pristine TiN(100), C atom (bonded to 2 H, C and S) of intact adsorbed BuSH, surface coverage 0.86 nm⁻² by r2SCAN on r2SCAN+rVV10 geometries → Bader effective charge of carbon in the ground state -0.07 e
STHs (O-O peroxide defect, q = +2) in a-In-Ga-O (In/Ga = 2/1), localized within a few Å of an O site at the valence band maximum, originally coordinated by two Ga (1.86, 1.87 Å) and one In (2.15 Å), Fermi level at the CBM, referenced to the pristine film by DD-PBE0 (remark: a learned potential made the glass; not checked against measurements, and a related check on crystals missed; one site in one model) → formation energy of the defect in the +2 charge state 3.30 eV
the aqueous oxidation of the Si-Si bond of Si(SiH3)3-SiH3 (a cluster model of silicon) by HO2⁻, 3 further explicit waters, etchant at 1 mol/L, multistep oxidation by ωB97M-V/C-PCM//B3LYP-D4 (remark: this method missed its lab check; a structure keeps a stray imaginary mode) → reactant-complex free energy at 25 °C, referenced to the free reactants 23.7 kJ mol⁻¹
step in which adsorbed CCH2CHC and adsorbed O react to give adsorbed CCHCHC and adsorbed OH on Ru(0001) by harmonic transition-state theory on RPBE//rev-vdW-DF2 → lg(kf/s⁻¹) at 200 °C, site-normalised, unit coverages -2.7, lg(kf/s⁻¹) at 300 °C, site-normalised, unit coverages 0.1, lg(kf/s⁻¹) at 400 °C, site-normalised, unit coverages 2.1, log10 of the backward rate constant in site⁻¹ s⁻¹ at 300 °C and unit coverages 2.6
N_O defect near the interface between amorphous Al2O3 and the amorphous InGaZnO4 beneath it, 2.7 Å into the a-InGaZnO4 from interface 2 by HISS (remark: one site in one model; a metastable level in HSE06; includes a wider rearrangement of the stack; the same calculation in HSE06 missed its lab check) → (0/-1) charge transition level above the VBM of amorphous InGaZnO4 1.89 eV
individual Ca atom on a free-standing 1H-MoS2 monolayer in which O occupies one S site of the upper S plane, adsorption site on approach from below by r2SCAN+rVV10 (remark: the spin state depends on the k-mesh) → Hirshfeld atomic spin moment, Ca 0.05 μB, total magnetization 2 μB
a polycrystalline bcc W interconnect line with a 2 nm nonconducting liner, trench twice as deep as wide, 295 K, diffuse walls, grains as long as the conductor is wide by r2SCAN + a Boltzmann-Landauer line model (remark: not checked against measurements; some of the line model's inputs missed their lab checks) → R/L at 10 nm trench width 3690 Ω/μm, R/L at 15 nm trench width 787 Ω/μm, R/L at 20 nm trench width 300 Ω/μm, R/L at 50 nm trench width 21.1 Ω/μm
H-containing amorphous SiBCN (8 at.% H, simulated as Si28B24N54C8H10), one NH3 molecule, at one cell's bottleneck, in a ring of 6 Si, 3 B, 2 C and 7 N atoms, centred 1.44 Å from the nearest atom of the undisturbed glass, closest contact N to H 1.99 Å by r2SCAN+rVV10 (remark: not checked against measurements; the glass is a bond-switching model; for the intact gas, which may also react with the glass) → energy barrier for permeation from the gas phase to the highest saddle point on the most favourable path through the glass 0.60 eV, ΔZPE (permeation barrier) 0.11 eV
hydroxylated (111) surface of bixbyite-type In2O3, bearing 3.4 bridging OH groups per square nanometre, reaction O-H* + SiMe3(NMe2) → O-SiMe3* + HNMe2 (first ligand exchange), 1.78 nm² surface cell by rev-vdW-DF2//r2SCAN+rVV10 (remark: not checked against measurements) → adsorption energy prior to reaction, negative for binding -0.89 eV, overall reaction energy, from separated reactants to separated products -0.23 eV, reaction energy at the most stable site found, from separated reactants to separated products -0.92 eV, ΔE_rxn from the separated reactants to the adsorbed products, prior to desorption -0.69 eV, E_des (product) 0.47 eV
CH3CH2CH2CH on Ir(211) by rev-vdW-DF2 (remark: this method missed its lab check) → E_form using CH4 gas and H2 gas as references 1.61 eV
otherwise hydrogen-terminated Ge(110) surface, gain peak (mostly the Ge-H stretch of GeH bonded to four Ge) in the infrared difference spectrum (after less before, reacting groups only, field normal to the surface, 20 cm-1 line width) of the step GeH3* → GeH* + H2(g) (at two bonded surface atoms (Ge-GeH3 and Ge-H)), cell area 1.4 nm² by r2SCAN+rVV10 (remark: the product may have lower forms) → harmonic frequency 2022 cm-1
amorphous SiO2 with a surface OH density of 4.1 nm⁻², band of the antisymmetric Si-C stretch of CH3 bonded to Si (mixed with the rock of CH3 bonded to Si; skeletal bend at Si bonded to two C, N and O; one mode per cell) at the reacting site after the step O-H* + SiMe3(NMe2) → O-SiMe2(NMe2)* + CH4, cell area 1.5 nm² by rev-vdW-DF2 (remark: not checked against measurements; one small patch, and a learned potential made the glass; the product may have lower forms) → out-of-plane IR intensity per cell 1.2 km/mol
antipolar Pbca-ZrO2 with 12.5% of the host cations replaced by silicon, zero pressure, one Zr28Si4O64 SQS by r2SCAN+rVV10 → V/N_cation 32.99 Å^3
the reaction cyclo[CH(SiH3)CHCHCHCH]* → (Cp)* + SiH3* on Si-terminated CoSi2(111) by optB88-vdW//rev-vdW-DF2 (remark: the same calculation in rev-vdW-DF2 missed its lab check) → ETS − EIS, with the adsorbed reactant as initial state 1.13 eV, apparent activation energy relative to the gas-phase reactant 0.32 eV
Al3Sc in Pm-3m, free-standing 0.43 nm thick (110) film, 3 atomic layers, both faces Al-terminated, 300 K, current along [1-10] by r2SCAN (remark: not checked against measurements; magnetic here, unlike the bulk, perhaps spuriously; functionals differ widely on its moments) → ballistic conductance normalised to width 3.05 G₀/nm, conductance per unit cross-section in the ballistic limit 0.544 ×10¹⁵ S/m², conductance per unit cross section relative to bulk in the ballistic limit 0.953, ratio of electrical conductivity to that of the bulk for a common constant relaxation time 0.852, relative contribution of the majority spin channel to the total ballistic conductance 43 %
a free-standing (111) film of 5 cation layers cut from polar orthorhombic (Pca21) Hf0.5Zr0.5O2, polar axis c, Hf and Zr in alternate planes, at +3% biaxial strain, bare by r2SCAN+rVV10 (remark: not checked against measurements) → mean nearest-neighbor cation–anion distance in cation layer 1 from the polarization's positive face 2.114 angstrom, mean nearest-neighbor cation–anion distance in cation layer 2 from the polarization's positive face 2.133 angstrom, mean nearest-neighbor cation–anion distance in cation layer 3 from the polarization's positive face 2.135 angstrom, mean nearest-neighbor cation–anion distance in cation layer 4 from the polarization's positive face 2.139 angstrom, mean nearest-neighbor cation–anion distance in cation layer 5 from the polarization's positive face 2.121 angstrom
gas-phase reaction Si(CH3)2(N(CH3)2)2 + Si(OH)(CH3)(OSiH3)2 → Si(CH3)(OSiH3)2(OSi(CH3)2(N(CH3)2)) + HN(CH3)2, second reactant: a molecular model of a silanol beside a methyl; surface modeled: a low-k organosilicate by ωB97X-D3(BJ) → newly formed Si–O bond distance in product 1 1.65 angstrom, MBO of the newly formed Si–O bond in product 1 1.10, Hirshfeld atomic charge of the silicon at the reaction centre in the first product 0.47 e, r_H–N (new bond in product 2) 1.01 angstrom, BO_Mayer(H–N) of the new bond in product 2 0.98
the gas-phase dissociative electron attachment e⁻ + GeMeF2 → GeMeF + F⁻ by B2GP-PLYP-D3(BJ)//ωB97X-D3(BJ) (remark: not checked against measurements) → thermochemical reaction threshold ΔE(0 K) 0.52 eV
amorphous indium gallium zinc oxide with an atomic ratio of In:Ga:Zn = 2:1:1, O atom (bonded to 3 In and 1 Ga at 1.92 to 2.42 Å), quenched structure 2, no defects by HSE06 on r2SCAN geometries (remark: such values missed their lab check; a learned potential made the glass) → ¹⁷O quadrupolar coupling constant C_Q 1.47 MHz
H interstitial in amorphous Ga-Zn-O (Ga:Zn = 2:1), sample average by HISS + transition-state theory with r2SCAN prefactors (remark: a learned potential made the glass; the activation energy is too high, to judge by measurements) → log10 diffusion coefficient (cm²/s) of the defect with charge +1 at T = 100 °C -19.7, log10 diffusion coefficient (cm²/s) of the defect with charge +1 at T = 200 °C -15.8, log10 diffusion coefficient (cm²/s) of the defect with charge +1 at T = 300 °C -13.2, log10 diffusion coefficient (cm²/s) of the defect with charge +1 at T = 400 °C -11.4
Tl dissolved interstitially in low-k organosilicate glass (SiCOH) with two CH3 groups for every three Si, total charge +1, sample mean over the set of cells by r2SCAN (remark: the glass is a bond-switching model) → Bader charge of thallium (Tl) at the saddle point of the diffusion hop 0.85 e, total magnetization at the diffusion saddle point 0 μB, NN distance of Tl (migration transition state, TS) 2.66 angstrom, network deformation energy of the glass in the activated state of the diffusion hop 0.63 eV
OH-terminated m-HfO2(-111) (terminal OH: 2.3 nm⁻², bridging OH: 2.3 nm⁻²), surface Hf atom (bonded to 6 O, and to Br of the adsorbate; 1.6 Å below the adsorbate-free surface's top heavy atom; one of 3 alike) beside intact adsorbed HfBr4, surface coverage 0.76 nm⁻² by r2SCAN ΔSCF on r2SCAN+rVV10 geometries (remark: its lab check passed, but had no case like this; at best metastable, as a reacted form is lower; a bond of the surface opens; less sure for a transition metal in a compound) → EB(Hf 4f7/2) − EB(substrate Hf 4f7/2) 0.13 eV, initial-state contribution to the Hf 4f7/2 core-level shift relative to the substrate peak 0.17 eV, relaxation contribution to the Hf 4f7/2 chemical shift with respect to the substrate peak -0.04 eV
Mg-doped polar orthorhombic ZrO2 (Pca2₁) with Mg on 3.12% of cation sites and charge-compensating vacancies on 1.56% of O sites, (111) epitaxial film, biaxial strain of 0%, alloy modelled by one Zr31MgO63 SQS, spatially uniform switching via a tetragonal structure by r2SCAN (remark: the same calculation in r2SCAN+rVV10 missed its lab check; real films switch at far lower fields) → homogeneous-switching coercive field from the path's steepest slope, forward 8.9 MV/cm, intrinsic Ec from the steepest slope of the path (backward) 7.0 MV/cm
alpha-AlF3, Ta_i center, Δμi = 0 for all elements, relative to the elemental phases by HSE06 (remark: a lower state may be missing; a hybrid suits this metal reservoir poorly; not checked against measurements) → formation energy (charge 0, Fermi level at VBM) 9.87 eV, formation energy (charge -1, Fermi level at VBM) 19.00 eV, formation energy (charge -2, Fermi level at VBM) 28.25 eV